DFT results

compound & space group & functional & V/N [Å3/atom] \\
\hline
HgTa2C & P63/mmc & r2SCAN+rVV10 & 15.2 \\